Calculated properties

HfZrO4 (P-1), interstitial Ti atom, ordered compound, μi set to the pure elements by HSE (remark: a lower state may be missing; a hybrid suits this metal reservoir poorly; not checked against measurements) → formation energy with Fermi level in mid gap -0.64 eV, most stable charge with Fermi level in mid gap 3 e, formation energy with Fermi level at valence band top (charge +4) -11.17 eV, formation energy with Fermi level at valence band top (charge +3) -8.81 eV, formation energy with Fermi level at valence band top (charge +2) -5.63 eV, formation energy with Fermi level at valence band top (charge +1) -1.54 eV
cubic Y2O3 (Ia-3), Y-site Al, substitutional 8a site bonded to 6 O, mean bond length at the site 2.28 Å, atoms exchanged with the pure elemental phases by rev-vdW-DF2 with HSE06 band edges (remark: not checked against measurements) → formation energy with Fermi level in mid gap 2.97 eV, most stable charge with Fermi level in mid gap 0.00 e
α-SnO, O-site C, atoms exchanged with reservoirs of the pure elements by r2SCAN+rVV10 with HSE06 band edges (remark: an unsure finite-size correction; not checked against measurements) → formation energy with Fermi level in mid gap 6.32 eV, most stable charge with Fermi level in mid gap -1 e
Cu2O (Pn-3m), interstitial Li atom, atoms exchanged with reservoirs of the pure elements by r2SCAN with HSE06 band edges (remark: a lower state may be missing; not checked against measurements) → formation energy with Fermi level in mid gap -0.46 eV, most stable charge with Fermi level in mid gap 1 e
InAl7N8 (Cm), Pb on In's site, an ordered alloy, with the pure elements as reservoirs by HSE (remark: not checked against measurements) → formation energy with Fermi level in mid gap 2.41 eV, most stable charge with Fermi level in mid gap 1 e, formation energy with Fermi level at valence band top (charge +1) 0.13 eV, formation energy with Fermi level at valence band top (charge 0) 3.64 eV, formation energy with Fermi level at valence band top (charge -1) 7.32 eV
cubic Sc2O3 (Ia-3), O-site As, atoms exchanged with reservoirs of the pure elements by HSE (remark: not checked against measurements) → formation energy with Fermi level in mid gap 8.07 eV, most stable charge with Fermi level in mid gap 1 e, formation energy with Fermi level at valence band top (charge +4) -2.24 eV, formation energy with Fermi level at valence band top (charge +3) -0.22 eV, formation energy with Fermi level at valence band top (charge +1) 5.21 eV, formation energy with Fermi level at valence band top (charge -1) 12.48 eV
α-Al2O3 (R-3c), Al-site Sb, optimal growth conditions for doping, Sb at 0 eV and Al at -4.66 eV on a chemical-potential scale where the pure elements are 0 by r2SCAN with HSE06 band edges (remark: not checked against measurements) → formation energy with Fermi level in mid gap 3.82 eV
tetragonal rutile SnO2, interstitial Ti atom, atoms exchanged with reservoirs of the pure elements by rev-vdW-DF2 with HSE06 band edges (remark: a lower state may be missing; an unsure finite-size correction; not checked against measurements) → formation energy with Fermi level in mid gap -4.62 eV, most stable charge with Fermi level in mid gap 4 e
fluorite CeO2, O-site Si, atoms exchanged with reservoirs of the pure elements by HSE (remark: an unsure finite-size correction; not checked against measurements) → formation energy with Fermi level in mid gap -3.52 eV, most stable charge with Fermi level in mid gap 6 e, formation energy with Fermi level at valence band top (charge +6) -14.40 eV
B4C (Cm), interstitial Ta atom, atoms exchanged with reservoirs of the pure elements by r2SCAN with HSE06 band edges (remark: a lower state may be missing; not checked against measurements) → formation energy with Fermi level in mid gap 7.41 eV, most stable charge with Fermi level in mid gap 1 e
zinc-blende GeSi (F-43m), interstitial F, with the pure elements as reservoirs by r2SCAN with HSE06 band edges (remark: a lower state may be missing; not checked against measurements) → formation energy with Fermi level in mid gap -1.99 eV, most stable charge with Fermi level in mid gap -1 e
rhombohedral Sb2Te3 (R-3m), Si on Sb's site, with the pure elements as reservoirs by HSE (remark: an unsure finite-size correction; not checked against measurements) → formation energy with Fermi level in mid gap 0.54 eV, most stable charge with Fermi level in mid gap -1 e, formation energy with Fermi level at valence band top (charge -1) 0.76 eV
rutile (TiO2), interstitial Ag atom, atoms exchanged with reservoirs of the pure elements by r2SCAN with HSE06 band edges (remark: a lower state may be missing; the guest may have taken a host atom's site; not checked against measurements) → formation energy with Fermi level in mid gap 3.27 eV, most stable charge with Fermi level in mid gap 1 e
Pb2ZrTiO6 (R3m), Hf on Ti's site, with the pure elements as reservoirs by r2SCAN with HSE06 band edges (remark: not checked against measurements) → formation energy with Fermi level in mid gap -1.11 eV, most stable charge with Fermi level in mid gap 0.00 e
sinoite (Si2ON2), Si-site Zn, atoms exchanged with reservoirs of the pure elements by HSE (remark: not checked against measurements) → formation energy with Fermi level in mid gap 4.47 eV, most stable charge with Fermi level in mid gap -2 e, formation energy with Fermi level at valence band top (charge +2) 7.19 eV, formation energy with Fermi level at valence band top (charge +1) 7.46 eV, formation energy with Fermi level at valence band top (charge 0) 7.91 eV, formation energy with Fermi level at valence band top (charge -1) 9.18 eV
GaAl7N8 (Cm), interstitial Mg atom, ordered compound, μi set to the pure elements by rev-vdW-DF2 with HSE06 band edges (remark: a lower state may be missing; not checked against measurements) → formation energy with Fermi level in mid gap 4.26 eV, most stable charge with Fermi level in mid gap 2 e
GeSi3 (P-4m2), Si-site Mo, ordered alloy, Wyckoff position 1c with 4 Si neighbors at an average distance of 2.36 Å, chemical potentials of the pure elements by HSE (remark: a hybrid suits this metal reservoir poorly; not checked against measurements) → formation energy with Fermi level in mid gap 2.92 eV, most stable charge with Fermi level in mid gap 0.00 e, formation energy with Fermi level at valence band top (charge 0) 2.92 eV, formation energy with Fermi level at valence band top (charge -1) 3.79 eV
wurtzite CdS (P63mc), interstitial Ti atom, atoms exchanged with reservoirs of the pure elements by r2SCAN+rVV10 with HSE06 band edges (remark: a lower state may be missing; not checked against measurements) → formation energy with Fermi level in mid gap -0.40 eV, most stable charge with Fermi level in mid gap 2 e
ScAl7N8 (Cm), Al-site Ti, ordered alloy, Wyckoff position 2a, coordinated by 4 N at an average distance of 1.91 Å, chemical potentials referenced to the elemental phases by r2SCAN with HSE06 band edges (remark: not checked against measurements) → formation energy with Fermi level in mid gap -0.07 eV, most stable charge with Fermi level in mid gap 1 e
Zn2SnO4 (P4122), Sn-site Sb, atoms exchanged with reservoirs of the pure elements by r2SCAN with HSE06 band edges (remark: not checked against measurements) → formation energy with Fermi level in mid gap -0.13 eV, most stable charge with Fermi level in mid gap 1 e
4H-SiC, Si-site Rh, substitution at the 2b Wyckoff site, 4-fold coordinated by carbon, mean distance 1.89 Å, chemical potentials set to those of the pure elements by r2SCAN with HSE06 band edges (remark: not checked against measurements) → formation energy with Fermi level in mid gap 4.30 eV, most stable charge with Fermi level in mid gap 1 e
HfSiO4 (I41/amd), interstitial W, with the pure elements as reservoirs by HSE (remark: a lower state may be missing; a hybrid suits this metal reservoir poorly; not checked against measurements) → formation energy with Fermi level in mid gap 7.36 eV, most stable charge with Fermi level in mid gap 2 e, formation energy with Fermi level at valence band top (charge +5) -8.34 eV, formation energy with Fermi level at valence band top (charge +3) -3.07 eV, formation energy with Fermi level at valence band top (charge +2) 0.14 eV, formation energy with Fermi level at valence band top (charge +1) 4.53 eV
α-GeTe (R3m), As on Ge's site, with the pure elements as reservoirs by r2SCAN+rVV10 with HSE06 band edges (remark: not checked against measurements) → formation energy with Fermi level in mid gap 0.63 eV, most stable charge with Fermi level in mid gap 1 e
γ-InSe (R3m), Se-site C, substitutional 3a site bonded to 3 In, mean bond length at the site 2.65 Å, atoms exchanged with the pure elemental phases by rev-vdW-DF2 with HSE06 band edges (remark: not checked against measurements) → formation energy with Fermi level in mid gap 4.78 eV, most stable charge with Fermi level in mid gap -1 e